DFT results

compound, symmetry, system, functional, total magnetic moment per cell [Bohr magnetons], maximum spin magnetic moment on a single atom [Bohr magnetons]
GeSiO4, C2221, "neutral Si vacancy, 24-atom cell", PBEsol+D3, 4, 0.598